Simulation summary

With r²SCAN+rVV10, we obtain for the etch step NF3(g) → 2 F (each on 1 Sn) + NF (on 1 O) (NF3 breaking its N-F bond) on clean rutile SnO$_2$(110) surface (1.29 nm² supercell) (remark: sensitive to the slab's thickness; charges from the smooth valence density) a total Bader charge of the atoms that came from the gas (at the transition state) of -0.04 e and a total Bader charge of the atoms that came from the gas (with the products adsorbed) of -0.78 e.
Calculations on an unsupported ($\bar{1}$11) nanosheet comprising 3 cationic layers of m-Hf$_{0.5}$Zr$_{0.5}$O$_2$ (P21/c) (ordering: alternating Hf/Zr planes, surface substitution: O → 2 F, substitutions per face per cell: 4, cell area: 44 Å²) with one-shot HSE06 on r²SCAN+rVV10 orbitals and geometries (remark: not checked against measurements; the k-mesh can miss a band edge) yield an ionisation energy (face with the higher vacuum level) of 10.60 eV, an ionisation energy (face with the lower vacuum level) of 10.56 eV, an electron affinity (face with the higher vacuum level) of 4.37 eV and an electron affinity (face with the lower vacuum level) of 4.33 eV.
With B3LYP-D4/C-PCM, we obtain for the second transition state in the aqueous oxidation of the Si-Si bond of Si(AsH2)(SiH3)(OH)-SiH3 (a cluster model of silicon with arsenic) by H2O2 (3 further explicit waters, etchant at 1 mol/L, multistep oxidation; at this point: H transfer) a Si-Si distance (bond to the leaving group) of 2.360 Å and a magnitude of the imaginary frequency of 577 cm-1.
With HSE06, we obtain for Cu on Zn's site next to Li on Zn's site in wurtzite ZnO (space group P63mc) (charge 0, spin 1, about Cs symmetry, nucleus: Zn with 4 O at 1.96 to 2.01 Å, 3.3 Å from the atom with the most spin, mean of 2 alike) (remark: the isotropic part lacks core polarization) an isotropic ⁶⁷Zn hyperfine coupling a of -2.91 MHz and an axial ⁶⁷Zn hyperfine coupling b (A∥ = a + 2b) of -0.25 MHz.
With LC-ωPBE-D3(BJ)/SMD//B3LYP-D4, we obtain for the reaction of H$_2$O$_2$ with Hf(OH)(OSiH$_3$)$_3$ in water to give Hf(OH)(OOH)(OSiH$_3$)$_2$ and SiH$_3$(OH) (undissociated solutes at 1 mol L⁻¹ in pure water, no explicit solvent molecules) (remark: checked against only a few measurements) a Gibbs energy of reaction at 25 °C of 18.0 kJ/mol.
With PBEsol on HSE06 geometries, we obtain for the N-Se pair (N$_{As}$–Se$_{As}$) in gallium arsenide (charge 0, spin 1/2, about Cs symmetry, nucleus: Ga with 4 As at 2.45 to 2.47 Å, 7.61 Å from the atom with the most spin, mean of 2 alike) (remark: this charge is never the stable one; the cell is far too small for this state; rough, as it's sensitive to the k-mesh; the isotropic part lacks core polarization) an isotropic ⁶⁹Ga hyperfine coupling a of 143 MHz and an axial ⁶⁹Ga hyperfine coupling b (A∥ = a + 2b) of 1.85 MHz.
Calculations on N_O point defect close to the interface of amorphous SiO$_2$ on amorphous InGaZnO$_4$ (0.8 Å from interface 1 in a-InGaZnO$_4$, coordinated by 1 Ga, 1 In and 1 Si) with r2SCAN (remark: one site in one model; a metastable level in HSE06; the glass itself may hold the carrier; includes a wider rearrangement of the stack; not converged with the cell's size; the same calculation in HSE06 missed its lab check) yield a transition level above valence band of amorphous InGaZnO4 (+2/+1) of 1.02 eV.
Calculations on gaseous Hf(OH)3 (name: trihydroxohafnium) with G0W0@ωB97X-D3(BJ)//ωB97X-D3(BJ) (remark: not checked against measurements) yield a binding energy of occupied level 1 (counted from the highest, with levels of like energy grouped) of 6.4 eV, a binding energy of occupied level 2 (counted from the highest, with levels of like energy grouped) of 11.5 eV, a binding energy of occupied level 3 (counted from the highest, with levels of like energy grouped) of 12.1 eV, a binding energy of occupied level 4 (counted from the highest, with levels of like energy grouped) of 16.5 eV, a binding energy of occupied level 5 (counted from the highest, with levels of like energy grouped) of 17.4 eV and a binding energy of occupied level 6 (counted from the highest, with levels of like energy grouped) of 29.8 eV.